Relaxed structures from a DFT study of Se on Si's site next to Te on Si's site in Si (Fd-3m)

They can include metastable forms, forms that only their symmetry keeps from distorting, and reference structures, such as a clean host or a free molecule. Many lattices were held, and may come from another functional. Learned potentials proposed many of the starting structures, and made any amorphous part.

A supercell with the defect (1 Se, 214 Si and 1 Te atoms, charge +2), relaxed in r2SCAN:
216
Lattice="16.3327 0 0 0 0 16.3327 0 -16.3327 0" pbc="T T T"
Si 11.562 -15.651 0.649
Si 0.681 -4.77 0.649
Si 6.132 -15.647 0.681
Si 0.831 -15.502 0.745
Si 3.434 -12.899 0.684
Si 8.85 -12.934 0.68
Si 14.297 -12.908 0.675
Si 0.686 -10.201 0.681
Si 6.124 -10.208 0.685
Si 11.565 -10.209 0.682
Si 3.398 -7.482 0.68
Si 8.813 -7.519 0.694
Si 14.283 -7.501 0.688
Si 6.124 -4.768 0.682
Si 11.483 -4.85 0.694
Si 3.425 -2.036 0.675
Si 8.831 -2.049 0.688
Se 13.707 -2.625 1.264
Si 4.773 -14.285 2.038
Si 15.651 -14.259 2.045
Si 2.048 -11.56 2.038
Si 7.488 -11.571 2.042
Si 12.927 -11.564 2.044
Si 10.201 -8.857 2.046
Si 15.653 -8.851 2.046
Si 4.761 -8.844 2.042
Si 7.476 -6.131 2.046
Si 12.923 -6.148 2.049
Si 4.768 -3.405 2.044
Si 10.185 -3.41 2.049
Si 2.074 -0.681 2.045
Si 7.481 -0.679 2.046
Si 10.211 -14.296 2.05
Si 2.036 -6.121 2.05
Si 15.722 -3.545 2.184
Si 12.787 -0.61 2.184
Si 8.839 -15.656 3.41
Si 14.323 -15.651 3.409
Si 3.417 -15.64 3.411
Si 0.693 -12.915 3.411
Si 6.127 -12.927 3.405
Si 11.57 -12.93 3.402
Si 3.406 -10.206 3.405
Si 8.844 -10.215 3.408
Si 14.29 -10.209 3.406
Si 0.677 -7.493 3.41
Si 6.118 -7.489 3.408
Si 11.56 -7.5 3.412
Si 3.402 -4.763 3.402
Si 8.833 -4.773 3.412
Si 0.681 -2.01 3.409
Si 6.124 -2.043 3.406
Si 14.278 -4.85 3.489
Si 11.483 -2.055 3.489
Si 2.046 -14.287 4.765
Si 7.483 -14.288 4.763
Si 12.921 -14.296 4.76
Si 4.767 -11.566 4.762
Si 10.205 -11.575 4.767
Si 15.65 -11.566 4.767
Si 12.925 -8.857 4.77
Si 2.045 -8.849 4.763
Si 7.484 -8.848 4.765
Si 15.658 -6.182 4.821
Si 4.758 -6.128 4.767
Si 10.204 -6.129 4.767
Si 2.036 -3.411 4.76
Si 7.476 -3.408 4.77
Si 12.923 -3.41 4.787
Si 4.767 -0.682 4.767
Si 10.15 -0.674 4.821
Si 15.649 -0.684 4.789
Si 6.126 -15.652 6.125
Si 11.562 -15.656 6.132
Si 0.687 -15.646 6.129
Si 3.408 -12.925 6.123
Si 8.845 -12.933 6.127
Si 14.291 -12.934 6.121
Si 0.68 -10.207 6.125
Si 6.125 -10.208 6.126
Si 11.563 -10.215 6.128
Si 3.399 -7.488 6.127
Si 8.843 -7.489 6.128
Si 0.677 -4.771 6.132
Si 6.118 -4.769 6.128
Si 11.56 -4.773 6.139
Si 3.398 -2.041 6.121
Si 14.283 -2.049 6.14
Si 14.278 -7.519 6.158
Si 8.813 -2.055 6.158
Si 4.77 -14.285 7.479
Si 10.208 -14.288 7.488
Si 15.654 -14.287 7.483
Si 2.047 -11.563 7.479
Si 7.488 -11.567 7.484
Si 12.929 -11.571 7.483
Si 15.654 -8.86 7.499
Si 4.766 -8.845 7.484
Si 10.207 -8.848 7.487
Si 2.045 -6.124 7.488
Si 7.484 -6.126 7.487
Si 12.925 -6.132 7.496
Si 4.761 -3.403 7.483
Si 10.201 -3.408 7.496
Si 15.653 -3.407 7.49
Si 2.046 -0.678 7.483
Si 7.473 -0.678 7.499
Si 12.926 -0.679 7.49
Si 8.847 -15.652 8.846
Si 3.411 -15.649 8.836
Si 14.29 -15.647 8.84
Si 0.684 -12.921 8.836
Si 6.128 -12.927 8.843
Si 11.567 -12.927 8.845
Si 3.405 -10.205 8.843
Si 8.846 -10.208 8.847
Si 14.287 -10.209 8.847
Si 0.68 -7.486 8.846
Si 6.125 -7.487 8.847
Si 3.406 -4.766 8.845
Si 14.29 -4.768 8.848
Si 0.686 -2.042 8.84
Si 6.124 -2.046 8.847
Si 11.565 -2.043 8.848
Si 11.563 -7.489 8.854
Si 8.844 -4.769 8.854
Si 2.057 -14.276 10.187
Si 7.492 -14.286 10.202
Si 12.934 -14.285 10.199
Si 4.771 -11.562 10.201
Si 10.21 -11.566 10.205
Si 15.661 -11.553 10.192
Si 2.047 -8.84 10.202
Si 7.488 -8.845 10.206
Si 12.929 -8.844 10.21
Si 4.767 -6.123 10.205
Si 10.205 -6.128 10.213
Si 15.65 -6.128 10.205
Si 2.048 -3.399 10.199
Si 7.488 -3.403 10.21
Si 12.927 -3.405 10.203
Si 4.78 -0.672 10.192
Si 10.205 -0.683 10.204
Si 15.658 -0.674 10.19
Si 0.692 -15.64 11.533
Si 14.288 -12.899 11.538
Si 3.433 -2.045 11.538
Si 14.297 -2.036 11.547
Si 6.135 -15.649 11.56
Si 11.561 -15.64 11.554
Si 3.411 -12.922 11.561
Si 8.849 -12.925 11.564
Si 0.684 -10.197 11.56
Si 6.128 -10.205 11.566
Si 11.567 -10.206 11.566
Si 3.407 -7.484 11.564
Si 8.845 -7.488 11.572
Si 14.291 -7.482 11.573
Si 0.692 -4.772 11.554
Si 6.127 -4.766 11.566
Si 11.57 -4.763 11.569
Si 8.85 -2.041 11.573
Si 4.785 -14.276 12.914
Si 10.207 -14.287 12.926
Si 15.697 -14.226 12.865
Si 7.493 -11.563 12.924
Si 12.934 -11.56 12.924
Si 2.057 -11.548 12.914
Si 4.77 -8.84 12.924
Si 10.208 -8.849 12.926
Si 15.654 -8.844 12.926
Si 2.046 -6.126 12.926
Si 7.483 -6.124 12.926
Si 12.921 -6.122 12.935
Si 4.773 -3.399 12.923
Si 10.211 -3.412 12.935
Si 15.651 -3.406 12.898
Si 7.489 -0.678 12.926
Si 12.927 -0.681 12.898
Si 2.107 -0.636 12.865
Si 14.227 -15.503 14.141
Si 0.831 -2.106 14.141
Si 3.439 -15.64 14.279
Si 8.843 -15.646 14.285
Si 0.692 -12.894 14.279
Si 6.136 -12.921 14.288
Si 11.561 -12.915 14.279
Si 3.411 -10.197 14.288
Si 8.847 -10.207 14.291
Si 14.29 -10.201 14.286
Si 0.687 -7.49 14.285
Si 6.126 -7.486 14.291
Si 11.562 -7.493 14.295
Si 3.417 -4.772 14.279
Si 8.839 -4.771 14.295
Si 14.323 -4.77 14.29
Si 6.132 -2.042 14.286
Si 11.562 -2.01 14.29
Si 7.489 -14.287 15.65
Si 2.107 -14.226 15.607
Si 4.78 -11.553 15.643
Si 15.658 -11.551 15.646
Si 2.046 -8.844 15.65
Si 10.15 -6.182 15.646
Si 12.787 -3.545 15.582
Si 4.782 -0.674 15.646
Si 12.927 -14.259 15.653
Si 10.205 -11.566 15.654
Si 7.473 -8.86 15.65
Si 12.926 -8.851 15.651
Si 15.649 -6.15 15.655
Si 4.767 -6.128 15.654
Si 2.074 -3.406 15.653
Si 7.481 -3.407 15.651
Si 10.182 -0.684 15.655
Te 15.641 -0.693 15.664
